{"compound": "amorphous InGaZnO4 of low density (5.24 g/cm³)", "system": "H atom (neighbours Ga at 1.59 Å (which has 4 O), Zn at 1.91 Å (3 O); nearest O at 2.76 and 2.84 Å) at an O vacancy holding two H (charge 0; as two H on metals; the missing O was bonded to 2 Ga and 1 Zn; nearest metals Ga at 1.9 Å, Zn at 2.1 Å, Ga at 2.2 Å, In at 3.4 Å and Ga at 3.7 Å)", "method": "HSE06 on r²SCAN geometries", "remark": "such values missed their lab check, which had only other elements; a learned potential made the glass", "C_Q(²H) [MHz]": 0.087, "asymmetry parameter of the nuclear quadrupole interaction": 0.09}
{"compound": "a-In–Ga–Zn–O with cation ratio In:Ga:Zn = 1:1:4", "system": "H atom (of a hydroxyl; nearest O at 0.980 and 2.08 Å; its O has Zn at 1.96 Å (which has 4 O), Zn at 2.01 Å (4 O), In at 2.36 Å (5 O)) at interstitial H (charge +1; as a hydroxyl; nearest metals Zn at 2.3 Å, Zn at 2.4 Å, Zn at 2.5 Å, Zn at 2.6 Å and In at 2.7 Å)", "method": "LAK on r²SCAN geometries", "remark": "such values missed their lab check, which had only other elements; a learned potential made the glass", "C_Q(²H) [MHz]": 0.250, "asymmetry parameter of the nuclear quadrupole interaction": 0.02}
{"compound": "amorphous In-Ga-Zn oxide (In:Ga:Zn = 2:1:3)", "system": "H atom (neighbours Zn at 1.61 Å (which has 3 O), Zn at 1.86 Å (4 O), Zn at 2.12 Å (4 O); nearest O at 2.37 and 2.40 Å) at interstitial H (charge -1; as H on metal; nearest metals Zn at 1.6 Å, Zn at 1.9 Å, Zn at 2.1 Å, Zn at 2.3 Å and Zn at 3.0 Å)", "method": "LAK on r²SCAN geometries", "remark": "such values missed their lab check, which had only other elements; a learned potential made the glass; usually not the lowest form at this charge", "C_Q(²H) [MHz]": 0.051, "asymmetry parameter of the nuclear quadrupole interaction": 0.45}